Computed values

We ran LC-ωPBE-D3(BJ)/SMD//B3LYP-D4 on the aqueous oxidation of the Si-H bond of Si(OSiH3)(SiH3)2-H (a cluster model of silicon's native oxide) by H2O2 with F⁻ (3 further explicit waters, etchant at 1 mol/L, its parts already together, multistep oxidation) (remark: this method missed its lab check; the change with temperature is unreliable) and found that its log10(k_Eyring/s⁻¹) per bond at 80 °C with 1 mol/L pre-associated etchant is -6.4. When Si–H bond cleavage in the silicon cluster model Si(SiH3)3-H by OH⁻ in aqueous solution (4 further explicit waters, etchant at 1 mol/L, associative path) is calculated with LC-ωPBE-D3(BJ)/SMD//B3LYP-D4 (remark: this method missed its lab check; the change with temperature is unreliable), the log10 of the Eyring rate constant per bond (s⁻¹) at 80 °C and 1 M etchant is -0.2. We ran ωB97M-V/C-PCM//B3LYP-D4 on the Ge-Ge bond-breaking attack of HF2⁻(aq) on the Ge(OH)3-GeH3 cluster model of germanium (3 further explicit waters, etchant at 1 mol/L, associative path) (remark: this method missed its lab check; ωB97M-V's barriers for Ge and SiGe are far above those from measured etch rates) and found that its log10 of the Eyring rate constant per bond (s⁻¹) at 25 °C and 1 M etchant is -8.7. We ran r²SCAN-D4/SMD//B3LYP-D4 on H2O2 cleavage of the Al-N bond in AlF2(H2O)-NHAl(OH)2(H2O), a cluster model of AlN, in aqueous solution, with the O-O bond of H2O2 left intact (3 further explicit waters, etchant at 1 mol/L, a path on which the metal first binds the new group) (remark: this method missed its lab check; the change with temperature is unreliable; the metal has fewer neighbors than in many solids, so may react far more easily than its film; the metal may hold too few waters; ωB97M-V's barriers on metals are below measured ones; forms with a further bridge, which can be much lower, were left out) and found that its log10 of the Eyring rate constant per bond (s⁻¹) at 80 °C and 1 M etchant is 4.3. We ran DLPNO-CCSD(T)/CBS//B3LYP-D4 plus ωB97M-V/SMD solvation on aqueous H2O2–H3O⁺ oxidation of the Si–Si bond of SiH2(SiH3)–SiH3 as a molecular model of silicon (3 further explicit waters, etchant at 1 mol/L, its parts already together, one-step oxidation) (remark: this method missed its lab check; the change with temperature is unreliable; another saddle is lower in this method) and found that its log10(k_Eyring/s⁻¹) per bond at 80 °C with 1 mol/L pre-associated etchant is -8.1. When OH⁻-mediated Si–O bond scission in the SiO2 model cluster Si(OH)2F-OSiH3 in water (4 further explicit waters, etchant at 1 mol/L, associative path) is calculated with PBE0-D3(BJ)/SMD//B3LYP-D4 (remark: this method missed its lab check; the change with temperature is unreliable), the log10 of the Eyring rate constant per bond (s⁻¹) at 80 °C and 1 M etchant is 3.3. When the Si–N scission of a water-solvated silicon nitride cluster (Si(NH2)2F-N(SiH3)2) by H3PO4 in combination with the H3O⁺ cation (3 further explicit waters, etchant at 1 mol/L, its parts already together, associative path) is calculated with PBE0-D3(BJ)/SMD//B3LYP-D4 (remark: this method missed its lab check; the change with temperature is unreliable; probably overstates the barrier, as another protonated group would leave first; ωB97M-V's Si-N barriers are far below those from measured etch rates), the log10(k_Eyring/s⁻¹) per bond at 80 °C with 1 mol/L pre-associated etchant is 9.0 and the log10(k_Eyring/s⁻¹) per bond at 160 °C with 1 mol/L pre-associated etchant is 9.4. When aqueous-phase scission of the titanium–oxygen bond in Ti(OH)3-OTi(OH)3 (a molecular model for TiO2) by HF (4 further explicit waters, etchant at 1 mol/L, a path on which the metal first binds the new group) is calculated with ωB97M-V/C-PCM//B3LYP-D4 (remark: this method missed its lab check; the change with temperature is unreliable; the metal has fewer neighbors than in many solids, so may react far more easily than its film; the metal may hold too few waters; ωB97M-V's barriers on metals are below measured ones; forms with a further bridge, which can be much lower, were left out), the log10 of the Eyring rate constant per bond (s⁻¹) at 80 °C and 1 M etchant is 5.0. When hydrolysis of the Hf–O bond in the HfO2 cluster model Hf(OH)3-OHf(OH)3 by H2O in aqueous solution (4 further explicit waters, in pure water, hydrolysis) is calculated with PBE0-D3(BJ)/SMD//B3LYP-D4 (remark: this method missed its lab check; the change with temperature is unreliable; the metal has fewer neighbors than in many solids, so may react far more easily than its film; the metal may hold too few waters; ωB97M-V's barriers on metals are below measured ones; forms with a further bridge, which can be much lower, were left out), the log10 of the per-bond transition state theory rate in s⁻¹ at 80 °C in pure H2O is 3.9 and the log10 of the per-bond transition state theory rate in s⁻¹ at 160 °C in pure H2O is 5.5. When H3PO4-induced splitting of Si(OSiH3)(OH)2-OH (SiO2 model cluster) at its Si–O bond with H3O⁺ as co-reactant under aqueous conditions (3 further explicit waters, etchant at 1 mol/L, its parts already together, associative path) is calculated with LC-ωPBE-D3(BJ)/SMD//B3LYP-D4 (remark: this method missed its lab check; the change with temperature is unreliable), the log10(k_Eyring/s⁻¹) per bond at 80 °C with 1 mol/L pre-associated etchant is 1.5 and the log10(k_Eyring/s⁻¹) per bond at 160 °C with 1 mol/L pre-associated etchant is 1.7. When Si-C bond rupture in the Si(OH)3-CF3 model cluster by acid hydrolysis with H3O⁺(aq), representing a pristine or plasma-processed low-k film (3 further explicit waters, etchant at 1 mol/L, associative path) is calculated with ωB97M-V/C-PCM//B3LYP-D4 (remark: this method missed its lab check; the change with temperature is unreliable; probably too high, as the hydronium must stay beside the bond), the log10 of the Eyring rate constant per bond (s⁻¹) at 80 °C and 1 M etchant is -14.0 and the log10 of the Eyring rate constant per bond (s⁻¹) at 160 °C and 1 M etchant is -11.2. We ran LC-ωPBE-D3(BJ)/SMD//B3LYP-D4 on F⁻-induced Zr–O bond scission in the ZrO2 model cluster Zr(OH)3-OZr(OH)3 in water (no further explicit waters, etchant at 1 mol/L, a path on which the metal first binds the new group) (remark: this method missed its lab check; the change with temperature is unreliable; the metal has fewer neighbors than in many solids, so may react far more easily than its film; the metal may hold too few waters; with so few waters the barrier may be far off; ωB97M-V's barriers on metals are below measured ones; forms with a further bridge, which can be much lower, were left out) and found that its log10 of the Eyring rate constant per bond (s⁻¹) at 80 °C and 1 M etchant is -1.6. We ran DLPNO-CCSD(T)/CBS//B3LYP-D4 plus ωB97M-V/SMD solvation on the aqueous cleavage of the Si-Br bond of SiH3-Br by HF2⁻ (3 further explicit waters, etchant at 1 mol/L, associative path) (remark: this method missed its lab check; the change with temperature is unreliable; rough, as its top isn't a saddle) and found that its log10 of the Eyring rate constant per bond (s⁻¹) at 80 °C and 1 M etchant is 8.2. We ran DLPNO-CCSD(T)/CBS//B3LYP-D4 plus ωB97M-V/SMD solvation on water-induced Si–O bond rupture in a low-κ organosilicate modeled as a Si(CH3)2(OH)-OH cluster in aqueous solution (3 further explicit waters, in pure water, associative path) (remark: this method missed its lab check; the change with temperature is unreliable) and found that its log10 of the per-bond transition state theory rate in s⁻¹ at 80 °C in pure H2O is -10.4 and its log10 of the per-bond transition state theory rate in s⁻¹ at 160 °C in pure H2O is -7.9. We ran LC-ωPBE-D3(BJ)/SMD//B3LYP-D4 on the aqueous cleavage of the Si-O bond of SiH2(GeH3)-OH (a cluster model of SiGe) by HF with H3O⁺ (3 further explicit waters, etchant at 1 mol/L, its parts already together, associative path) (remark: this method missed its lab check; the change with temperature is unreliable) and found that its log10(k_Eyring/s⁻¹) per bond at 80 °C with 1 mol/L pre-associated etchant is 4.7. When the aqueous cleavage of the Ge-O bond of Ge(OH)3-OSiH3 (a cluster model of SiGe's oxide) by OH⁻ (6 further explicit waters, etchant at 1 mol/L, associative path) is calculated with r²SCAN-D4/SMD//B3LYP-D4 (remark: this method missed its lab check; the change with temperature is unreliable), the log10 of the Eyring rate constant per bond (s⁻¹) at 80 °C and 1 M etchant is 8.5. When the aqueous cleavage of the Zn-O bond of Zn(OH)(H2O)2-OZn(OH)(H2O)2 (a cluster model of an oxide of In, Ga, Zn or Sn, such as IGZO or ITO) by two HF (3 further explicit waters, etchant at 1 mol/L, its parts already together, a path on which the metal first binds the new group) is calculated with r²SCAN-D4/SMD//B3LYP-D4 (remark: this method missed its lab check; the change with temperature is unreliable; the metal has fewer neighbors than in many solids, so may react far more easily than its film; the metal may hold too few waters; ωB97M-V's barriers on metals are below measured ones; forms with a further bridge, which can be much lower, were left out), the log10(k_Eyring/s⁻¹) per bond at 80 °C with 1 mol/L pre-associated etchant is 7.3. When the aqueous oxidation of the Si-Si bond of SiH3-SiH3 (a cluster model of silicon) by HO2⁻ (2 further explicit waters, etchant at 1 mol/L, multistep oxidation) is calculated with PBE0-D3(BJ)/SMD//B3LYP-D4 (remark: this method missed its lab check; the change with temperature is unreliable), the log10 of the Eyring rate constant per bond (s⁻¹) at 80 °C and 1 M etchant is 4.1. We ran r²SCAN-D4/SMD//B3LYP-D4 on aqueous H2O2 oxidizing the Si-Si bond of the silicon model cluster Si(OH)3-Si(OH)3 (3 further explicit waters, etchant at 1 mol/L, multistep oxidation) (remark: this method missed its lab check; the change with temperature is unreliable) and found that its log10 of the Eyring rate constant per bond (s⁻¹) at 80 °C and 1 M etchant is 2.3. When scission of the Hf–O linkage in Hf(OH)3–OZr(OH)3 (cluster representing doped or mixed HfO2) by H2O2 in water, with no O–O cleavage of the etchant (3 further explicit waters, etchant at 1 mol/L, a path on which the metal first binds the new group) is calculated with r²SCAN-D4/SMD//B3LYP-D4 (remark: this method missed its lab check; the change with temperature is unreliable; the metal has fewer neighbors than in many solids, so may react far more easily than its film; the metal may hold too few waters; ωB97M-V's barriers on metals are below measured ones; forms with a further bridge, which can be much lower, were left out), the log10 of the Eyring rate constant per bond (s⁻¹) at 80 °C and 1 M etchant is 5.4. We ran PBE0-D3(BJ)/SMD//B3LYP-D4 on hydrolysis of the Si–Ge bond in the SiGe cluster model Si(GeH3)(SiH3)(OH)-GeH3 by H2O in aqueous solution (3 further explicit waters, in pure water, direct path with no adduct) (remark: this method missed its lab check; the change with temperature is unreliable; ωB97M-V's barriers for Ge and SiGe are far above those from measured etch rates) and found that its log10 of the per-bond transition state theory rate in s⁻¹ at 80 °C in pure H2O is -1.0 and its log10 of the per-bond transition state theory rate in s⁻¹ at 160 °C in pure H2O is -0.1. When the aqueous cleavage of the Sn-O bond of Sn(OH)3-OSn(OH)3 (a cluster model of SnO2) by H2O2 (keeping its O-O bond) (3 further explicit waters, etchant at 1 mol/L, a path on which the metal first binds the new group) is calculated with ωB97M-V/C-PCM//B3LYP-D4 (remark: this method missed its lab check; the change with temperature is unreliable; the metal has fewer neighbors than in many solids, so may react far more easily than its film; the metal may hold too few waters; ωB97M-V's barriers on metals are below measured ones; forms with a further bridge, which can be much lower, were left out), the log10 of the Eyring rate constant per bond (s⁻¹) at 80 °C and 1 M etchant is 6.9. We ran LC-ωPBE-D3(BJ)/SMD//B3LYP-D4 on the aqueous cleavage of the Sc-O bond of Sc(OH)F(H2O)-OSc(OH)2(H2O) (a cluster model of Sc2O3) by HF2⁻ (3 further explicit waters, etchant at 1 mol/L, a path on which the metal first binds the new group) (remark: this method missed its lab check; the metal has fewer neighbors than in many solids, so may react far more easily than its film; the metal may hold too few waters; ωB97M-V's barriers on metals are below measured ones; forms with a further bridge, which can be much lower, were left out) and found that its log10 of the Eyring rate constant per bond (s⁻¹) at 25 °C and 1 M etchant is 4.1. When HCl-induced indium–oxygen bond cleavage in [In(OH)3–OSi(OH)3]⁻ (a molecular model of indium silicate) in aqueous medium (3 further explicit waters, etchant at 1 mol/L, its parts already together, a path on which the metal first binds the new group) is calculated with ωB97M-V/C-PCM//B3LYP-D4 (remark: this method missed its lab check; the change with temperature is unreliable; the metal has fewer neighbors than in many solids, so may react far more easily than its film; the metal may hold too few waters; ωB97M-V's barriers on metals are below measured ones; forms with a further bridge, which can be much lower, were left out), the log10(k_Eyring/s⁻¹) per bond at 80 °C with 1 mol/L pre-associated etchant is 9.0.